DFT results

When the band of the Si-H stretch of SiH bonded to three Si (one mode per cell) at the reacting site after the step SiH4(g) → SiH3* + H* (at neighbouring atoms of two dimers in one row (bare Si and bare Ge)) on (2×1) reconstruction of clean Si(001) (2.4 nm² surface cell) is calculated with DFT (PBEsol) (remark: the product may have lower forms), the harmonic wavenumber is 2078 cm-1. We ran r2SCAN+rVV10 on the band of the bend of OH bonded to two Al (mixed with the bend of OH bonded to two Al and Mo; the 2nd highest in wavenumber of 4 such; 2 modes per cell) at the reacting site after the step O-H* + MoOCl4 → O-MoOCl3* + HCl on hydroxylated α-Al2O3(0001), with 15.3 bridging OH per nm² (1.4 nm² cell) (remark: such values missed their lab check in r2SCAN+rVV10; the product may have lower forms) and found that its harmonic wavenumber (intensity-weighted mean) is 930 cm-1. When the band of the bend of OH bonded to Si (mixed with the Si-O stretch of OH bonded to Si; motion of the slab's own bonds; the 3rd highest in wavenumber of 3 such; one mode per cell) at the reacting site before the step O-H* + O-SiMe2(NMe2)* → (O)2SiMe2* + HNMe2 (earlier: SiMe2(NMe2)2 binds at O-H and loses NMe2 as HNMe2) on OH-terminated amorphous SiO2 (4.1 OH nm⁻²) (1.5 nm² surface cell) is calculated with DFT (PBEsol) (remark: such values missed their lab check in r2SCAN+rVV10; one small patch, and a learned potential made the glass), the harmonic wavenumber is 1054 cm-1. When the C_i–C_Si pair in 4H-carborundum in P6_3mc, No. 186 (4H polytype, charge +1, Cs symmetry, local vibrational mode: the highest of 7, shared by the defect's C and C) is calculated with r2SCAN meta-GGA, the harmonic wavenumber is 1424 cm-1 and the harmonic wavenumber (¹³C in place of ¹²C at both of the defect's C) is 1369 cm-1.